Calculations on a Zn atom (neighbours O at 1.89, 1.95, 2.01 and 2.04 Å; nearest metal In at 2.99 Å; 3.77 Å from the defect) at interstitial H (charge +1; as a hydroxyl; nearest metals Ga at 2.3 Å, In at 2.6 Å, Ga at 2.6 Å, Zn at 2.7 Å and Ga at 2.9 Å) in InGaZnO4 in the amorphous phase with r2SCAN (remark: such values missed their lab check; a learned potential made the glass) yield a C_Q (e²qQ/h) of ⁶⁷Zn of -21.4 MHz and an electric-field-gradient (EFG) asymmetry η of 0.41.